compound	symmetry	case	functional	remark	result
Cu	Fm-3m, No. 225	brittle cleavage along a (100) sheet of Ge solutes occupying Cu lattice sites, 3.92 Ge per nm² or 1 per 4 primitive cells of the plane, neutral cell, cut between atomic planes 1.79 Å apart	PBEsol on rescaled r2SCAN geometries	not checked against measurements	relaxed W_sep (total for the two surfaces) 3.20 J/m²
B1 P1	F-43m, No. 216	decohesion between adjacent (100) planes, cut between atomic planes 1.13 Å apart, with P outermost on one side and B on the other, reconstructed in a cell of 3.21 × 6.41 Å	PBEsol on rescaled r2SCAN geometries	not checked against measurements; may depend on the slab's thickness	ideal work of separation to form two relaxed surfaces in the most favorable configuration found with r2SCAN 4.74 J/m²